Calculated properties

formula & space group & case & functional & remark & result \\
\hline
reaction Ru(dmbd)(CO)3(g) + 12 H2O(g) → Ru(s) + 6 CO2(g) + 3 CO(g) + 17 H2(g) & - & dmbd: 2,3-dimethylbutadiene & ωB97M(2) with measured sublimation enthalpies & the same calculation in ωB97M-V missed its lab check & reaction enthalpy at 298 K 7.37 eV \\
addition of H₂O to aqueous [B(C₂H₄NO₂)(OH)₂] with loss of H⁺ to form [B(C₂H₄NO₂)(OH)₃]⁻ & - & ligand, in any protonation state: glycinate & PBE0-D3(BJ)/SMD//B3LYP-D4 with 12 explicit outer waters & the same calculation in ωB97M-V/SMD missed its lab check; the method's mean absolute error on like measurements is 2.2 log units & pKa at 25 °C 6.9 \\
clean, distorted cubic TaN(100) surface & - & surface Ta atom (bonded to 5 N, and to C of the adsorbate; 0.5 Å below the adsorbate-free surface's top heavy atom; one of 2 alike) beside intact adsorbed pyrrole, surface concentration Γ = 0.65 nm⁻² & r2SCAN+rVV10 & the thin slab distorts; the surface is metastable, as it has a lower form & shortest bond length Ta-N 2.19 Å; longest bond length Ta-N 2.35 Å; bond length Ta-C (to the adsorbate) 2.29 Å \\
Si occupying one C site near the interface between (1-100)-oriented 4H-SiC and its SiO₂ overlayer & - & at a depth of 1.0 Å in the 4H-SiC from interface 2, site bound to 4 Si & DFT-HSE06 & one site in one model; this method missed its lab check & vertical level above valence band of 4H-SiC (charge +1 to 0) 0.93 eV; relaxation energy after the vertical transition (charge +1 to 0) 0.49 eV; vertical level above valence band of 4H-SiC (charge 0 to +1) 0.03 eV; relaxation energy after the vertical transition (charge 0 to +1) 0.40 eV; mass-weighted displacement ΔQ between the charge states (+1/0) 1.0 amu^½ Å \\
amorphous In-Ga oxide (In:Ga = 1:2) & - & O atom (bonded to 2 In and 1 Ga; 2.78 Å from the defect) at interstitial H (charge +1; as a hydroxyl; nearest metals Ga at 2.4 Å, In at 2.8 Å, Ga at 2.8 Å, In at 3.0 Å and Ga at 3.1 Å) & LAK on r2SCAN geometries & such values missed their lab check; a learned potential made the glass & quadrupole coupling C_Q of ¹⁷O 5.44 MHz \\
amorphous indium gallium oxide with an atomic In:Ga ratio of 2:1 & - & In atom (bonded to 5 O; to 6 O without the defect; 2.87 Å from the defect) at an O vacancy with one H 4.1 Å away (charge -1; as H on metal; the missing O was bonded to 1 In and 2 Ga; the metals nearest to the vacant site are In at 1.6 Å, In at 1.6 Å, In at 2.9 Å, In at 3.2 Å and Ga at 3.5 Å) & HSE06 on r2SCAN geometries & such values missed their lab check, which had only other elements; a learned potential made the glass; metals trap two of the electrons, and in HSE06 such forms are almost never as stable as charge +1 & quadrupole coupling C_Q of ¹¹⁵In 309 MHz \\
MoSi2 & P6222 & C40 structure, in tension along [0001], other stresses relaxed & DFT-PBEsol & not checked against measurements; treated as a metal, though r2SCAN gives it a small gap; in r2SCAN an instability sets in before the peak & engineering tensile strain at the peak stress 27.5 % \\
reconstructed F-terminated amorphous Al₂O₃ & - & one impact of a neutral 15 eV Ar atom, impinging along the normal, aimed 0.1 Å from the highest Al, with the line 0.84 Å from an F atom 1.3 Å over the top and 0.10 Å from an Al atom in the top level, surface at 0 K, at maximum projectile force & r2SCAN+rVV10 on r2SCAN geometries & not checked against measurements; one trajectory, not a mean; a learned potential made the glass & potential energy (relative to the slab at rest and the projectile far away) 4.11 eV \\
hydroxyl-covered wurtzite-type ZnO(0001) bearing 5.6 bridge-bonded OH groups per square nanometer & - & surface O atom (bonded to 2 H and Zn; donating 2 H bonds to O; 0.6 Å above the adsorbate-free surface's top heavy atom) beside intact adsorbed hexafluoroacetylacetone (enol), surface concentration Γ = 0.92 nm⁻² & PBEsol ΔSCF on r2SCAN+rVV10 geometries & its lab check passed, but had no case like this; the slab has an unscreened polarization field; the slab's own field lowers the top's lines by roughly 0.2 eV against the substrate's; a bond of the surface opens & core-level O 1s binding energy (from the vacuum level of the adsorbate-free surface, calibrated to one measured line) 535.72 eV; core-level O 1s binding-energy shift (relative to the substrate's own line) 2.19 eV \\
second intermediate in the aqueous cleavage of the Si-Si bond of Si(SiH₃)F₂-SiH₃ (a cluster model of silicon) by F⁻ & - & 2 further explicit waters, etchant at 1 mol/L, associative path; at this point: with the bond broken and a new group on the center & ωB97M-V/SMD//B3LYP-D4 & - & intrinsic atomic orbital charge on the central Si 1.64 e; intrinsic atomic orbital charge on the leaving Si -0.28 e; Si-O Wiberg bond order (new bond) 0.37 \\
In-Ga-Zn oxide (amorphous, 3:1:1 metal atomic ratio) & - & Zn atom (neighbours O at 1.88, 1.91 and 1.93 Å; nearest metal In at 3.02 Å), pristine structure from quench run 6 & DFT-r2SCAN & not checked against measurements; a learned potential made the glass & initial-state Zn 1s binding-energy shift (relative to its element's mean in the defect-free film) 0.96 eV \\
monoclinic Ga₂O₃ & - & sulfur on the oxygen site (SO), threefold O site, two Ga_oct neighbors, charge +2, off-center S, free-carrier scattering neglected, 1e20 cm⁻³ defects, b < c < a axis convention & r2SCAN + T-matrix and Boltzmann transport & this method missed its lab check on dopants that give free carriers; the defect's scattering is probably a little low & lattice thermal conductivity at 300 K (along a) 11.9 W/(m K); lattice thermal conductivity at 300 K (along b) 17.1 W/(m K); lattice thermal conductivity at 300 K (perpendicular to a and b) 15.1 W/(m K) \\
α-quartz SiO₂ & P3₂21, no. 154 & gallium-tin pair (GaSi–SnSi), q = 0, S = 1/2, approximately C1 symmetry & r2SCAN on HSE06 geometries & - & net spin on all the Ga atoms -0.01 electrons; net spin on all the O atoms 1.02 electrons; net spin on all the Si atoms 0.00 electrons; net spin on all the Sn atoms -0.01 electrons \\
RhSi & P213 & free-standing 0.44 nm diameter [110] nanowire, 8 atoms per repeat, as Rh4Si4, 300 K, current along the wire & PBEsol + non-self-consistent spin-orbit coupling on rescaled r2SCAN geometries & not checked against measurements; partly reconstructed from the ideal cut; run without spin, though it may be magnetic & ratio to the bulk's conductivity (at the same constant relaxation time) 11.0 \\
substitutional Zr at the Co site 4.3 Å below the Co/Si-terminated CoSi(100) surface & - & - & rev-vdW-DF2 & - & height of Zr above the clean surface's top atoms -4.24 Å; displacement of Zr from the lattice site 0.10 Å; distance from Zr to the nearest Si 2.53 Å; distance from Zr to the nearest Co 2.59 Å; Bader charge of Zr 1.25 e; largest displacement of a host atom 0.38 Å \\
GaN & - & lithium-tin pair (LiGa–SnGa), charge 0, spin 1/2, about C1 symmetry, nucleus: Ga with 4 N at 1.94 to 1.95 Å, 3.51 Å from the atom with the most spin & DD-PBE0 on HSE06 geometries & the isotropic part lacks core polarization & isotropic ⁶⁹Ga hyperfine coupling a -11.0 MHz; axial ⁶⁹Ga hyperfine coupling b (A∥ = a + 2b) 0.47 MHz \\
GaP & F-43m, no. 216 & Si substituting for P at the Ga core of a 90° Shockley partial, Burgers vector 1/6⟨112⟩, line along ⟨110⟩, glide plane (111), core structure: glide set, with the double-period reconstruction, one defect per 15.4 Å of line & HSE06 on r2SCAN geometries & not checked against measurements; includes the potential of a charged line, which depends on the cell & transition level above the bulk valence band (+1/-1, at the core) 1.13 eV \\
monoclinic HfO2 & P21/c & Mg on Hf's site next to S on O's site, charge +1, spin 1/2, on the O site with 3 Hf at a mean 2.08 Å, about C1 symmetry, nucleus: S with 1 O at 1.61 Å, 1 Mg at 2.43 Å and 2 Hf at 2.70 to 2.95 Å, part of the defect and with the most spin & r2SCAN on HSE06 geometries & this charge is never the stable one & quadrupole coupling eQVzz/h of ³³S 49.9 MHz; net spin on the atom (in its Voronoi cell) 0.576 electrons \\
gaseous MoCl5(py) & - & name: pentachloro(pyridine)molybdenum & binary-encounter-Bethe (BEB) theory on Hartree-Fock orbitals with an ωB97M-V threshold & not checked against measurements; its ionization threshold is unsure & peak total electron-impact ionization cross section 30.1 Å²; electron energy at the peak of the ionization cross section 75 eV \\
Li-doped wurtzite Zn₀.₆₇Mg₀.₃₃O with 8.33% cation substitution and compensating O vacancies on 4.17% of O sites & - & cell relaxed to zero stress, single Zn₂₈Mg₁₆Li₄O₄₆ SQS, all units switched together via the layered hexagonal phase & DFT-r2SCAN & not checked against measurements & switching barrier 44.9 meV per formula unit; energy of the reversed state relative to the start, with the dopants left in place 11.0 meV per formula unit; spontaneous polarization (half the charge switched along c) 73.7 μC/cm² \\
InGaZnO₄ in the amorphous phase & - & Ga atom (bonded to 5 O; 3.89 Å from the defect) at an O vacancy with one H 2.7 Å away (charge -1; as H on metal; the missing O was bonded to 1 In and 3 Zn; the metals nearest to the vacant site are In at 1.4 Å, Zn at 2.2 Å, Zn at 2.4 Å, Zn at 3.0 Å and In at 3.2 Å) & LAK on r2SCAN geometries & such values missed their lab check; a learned potential made the glass; metals trap two of the electrons, and in HSE06 such forms are almost never as stable as charge +1; includes a lasting rearrangement of the glass & quadrupole coupling C_Q of ⁷¹Ga 9.9 MHz \\
fluorinated rutile-type GeO₂(110) bearing 5.6 terminal and 5.6 bridging F per nm², following O-to-F exchange of 3.7 O/nm² (2 F per O) & - & lateral cell area of 1.07 nm² & r2SCAN+rVV10 & a rebuilt layer, which a real surface needn't reach; sensitive to the slab's thickness & mean F-Ge bond length (added F bonded to 1 Ge) 1.699 Å \\
Ge atom inserted into amorphous AlN & - & q = +4 e, Fermi level in mid-gap, arithmetic mean over the global-minimum sites of the cells & PBEsol on r2SCAN geometries & not checked against measurements; a learned potential made the glass & solution energy (against bulk Ge) 4.24 eV; solution energy (against a free Ge atom) 0.09 eV \\
amorphous phase of Co₆₅Ti₃₅ & - & rapidly quenched liquid, ferromagnetic starting configuration, no atomic motion & LDA + Kubo-Greenwood on PBEsol geometries & the same calculation in PBEsol missed its lab check on glasses; a learned potential made the glass & residual resistivity of one spin channel alone (spin parallel to the starting moments) 290 μΩ cm; residual resistivity of one spin channel alone (spin antiparallel to the starting moments) 280 μΩ cm \\